Simulation summary

| formula | case | theory | remark | O 1s binding energy shift in the initial-state approximation, relative to the O mean in the pristine film [eV] | initial-state O 1s core-level binding energy shift relative to the same atom in the defect-free structure [eV] |
|---|---|---|---|---|---|
| non-crystalline InGaZnO4 formed by cooling at 3 kelvin per picosecond | O atom (bonded to 1 In, 2 Ga and 1 Zn; 3.95 Å from the defect) at an O vacancy (charge 0; the missing O was bonded to 2 Ga and 2 Zn; nearest metals Ga at 1.5 Å, Zn at 1.8 Å, Zn at 1.9 Å, Ga at 2.4 Å and Zn at 3.5 Å) | r2SCAN | not checked against measurements; a learned potential made the glass; with the core hole its sign may differ | 0.09 | -0.03 |
| amorphous In-Ga-Zn-O (In:Ga:Zn = 3:1:1) | O atom (bonded to 2 In and 1 Zn; 3.29 Å from the defect) at an O vacancy holding one H (charge +1; as H on metal; the missing O was bonded to 1 In and 3 Zn; nearest metals Zn at 2.0 Å, Zn at 2.1 Å, Zn at 2.4 Å, In at 2.5 Å and In at 3.0 Å) | r2SCAN | not checked against measurements; a learned potential made the glass; without the cell's charged background, about 0.2 eV higher per unit of positive charge; with the core hole its sign may differ | 0.11 | 0.29 |
| non-crystalline In-Ga oxide of metal composition In:Ga = 1:1 | O atom (bonded to 2 In and 1 Ga; to 3 In and 1 Ga without the defect; 2.73 Å from the defect) at interstitial H (charge -1; as H on metal; nearest metals In at 1.9 Å, In at 2.0 Å, Ga at 2.6 Å, In at 2.9 Å and Ga at 3.4 Å) | r2SCAN | not checked against measurements; a learned potential made the glass; usually not the lowest form at this charge; includes a lasting rearrangement of the glass; without the cell's charged background, about 0.2 eV higher per unit of positive charge; with the core hole its sign may differ | 0.20 | -0.24 |
| amorphous In-Zn oxide (In:Zn = 1:2) | O atom (bonded to 4 Zn; to 2 In and 3 Zn without the defect; 3.81 Å from the defect) at an O vacancy (charge +2; the missing O was bonded to 4 In; nearest metals In at 2.1 Å, In at 2.2 Å, In at 2.4 Å, In at 2.8 Å and Zn at 3.0 Å) | r2SCAN | not checked against measurements; a learned potential made the glass; includes a lasting rearrangement of the glass; without the cell's charged background, about 0.2 eV higher per unit of positive charge; with the core hole its sign may differ | 0.03 | -0.61 |
| amorphous In-Zn oxide (In:Zn = 5:1) | O atom (bonded to 3 In and 1 Zn; 2.88 Å from the defect) at interstitial H (charge +1; as a hydroxyl; nearest metals Zn at 2.2 Å, In at 2.5 Å, In at 2.5 Å, Zn at 2.7 Å and In at 2.8 Å) | r2SCAN | not checked against measurements; a learned potential made the glass; without the cell's charged background, about 0.2 eV higher per unit of positive charge; with the core hole its sign may differ | -0.06 | 0.07 |
| amorphous In-Ga-Zn oxide (In:Ga:Zn = 1:3:2) | O atom (bonded to 1 In, 2 Ga and 1 Zn; 3.67 Å from the defect) at an O vacancy (charge +2; the missing O was bonded to 2 In, 1 Ga and 1 Zn; nearest metals In at 2.1 Å, Ga at 2.2 Å, Zn at 2.5 Å, Zn at 3.6 Å and In at 3.6 Å) | r2SCAN | not checked against measurements; a learned potential made the glass; without the cell's charged background, about 0.2 eV higher per unit of positive charge; with the core hole its sign may differ | 0.16 | -0.05 |
| amorphous form of In2O3 | O atom (bonded to 4 In; 3.91 Å from the defect) at an O vacancy (charge 0; the missing O was bonded to 3 In; nearest metals In at 1.8 Å, In at 1.8 Å, In at 2.5 Å, In at 3.4 Å and In at 3.7 Å) | r2SCAN | not checked against measurements; a learned potential made the glass; with the core hole its sign may differ | 0.12 | -0.16 |
| amorphous In-Ga-Zn-O (In:Ga:Zn = 1:1:2) | O atom (bonded to 1 In, 1 Ga and 2 Zn; 3.73 Å from the defect) at interstitial H (charge +1; as a hydroxyl; nearest metals Zn at 2.3 Å, In at 2.5 Å, Zn at 2.6 Å, In at 2.7 Å and Zn at 3.2 Å) | r2SCAN | not checked against measurements; a learned potential made the glass; without the cell's charged background, about 0.2 eV higher per unit of positive charge; with the core hole its sign may differ | 0.68 | 0.01 |
| amorphous In-Ga-Zn-O (In:Ga:Zn = 1:3:6) | O atom (bonded to 1 In, 1 Ga and 1 Zn; 3.63 Å from the defect) at an O vacancy (charge +2; the missing O was bonded to 1 In and 2 Zn; nearest metals In at 2.1 Å, Zn at 2.3 Å, Zn at 3.0 Å, Ga at 3.3 Å and Zn at 3.4 Å) | r2SCAN | not checked against measurements; a learned potential made the glass; without the cell's charged background, about 0.2 eV higher per unit of positive charge; with the core hole its sign may differ | 0.58 | 0.49 |
| amorphous In-Ga-Zn-O (In:Ga:Zn = 2:1:3) | O atom (bonded to 1 In, 2 Ga and 1 Zn; 2.77 Å from the defect) at an O vacancy holding one H (charge +1; as H on metal; the missing O was bonded to 2 In and 1 Zn; nearest metals Zn at 1.8 Å, In at 2.0 Å, In at 2.3 Å, In at 3.3 Å and Zn at 3.5 Å) | r2SCAN | not checked against measurements; a learned potential made the glass; without the cell's charged background, about 0.2 eV higher per unit of positive charge; with the core hole its sign may differ | 0.39 | -0.06 |
| amorphous In-Ga oxide (In:Ga = 3:1) | O atom (bonded to 2 In and 1 Ga; 2.52 Å from the defect) at interstitial H (charge -1; as H on metal; nearest metals In at 1.9 Å, In at 2.0 Å, Ga at 2.8 Å, Ga at 3.2 Å and In at 3.4 Å) | r2SCAN | not checked against measurements; a learned potential made the glass; usually not the lowest form at this charge; without the cell's charged background, about 0.2 eV higher per unit of positive charge; with the core hole its sign may differ | -0.04 | -0.23 |
| amorphous In-Ga-Zn-O (In:Ga:Zn = 4:2:3) | O atom (bonded to 1 In, 1 Ga and 1 Zn; 2.52 Å from the defect) at an O vacancy (charge 0; the missing O was bonded to 2 In, 1 Ga and 1 Zn; nearest metals In at 1.7 Å, Zn at 1.9 Å, In at 2.5 Å, Ga at 2.6 Å and Zn at 3.5 Å) | r2SCAN | not checked against measurements; a learned potential made the glass; it may ionize in a larger cell; with the core hole its sign may differ | -0.06 | 0.26 |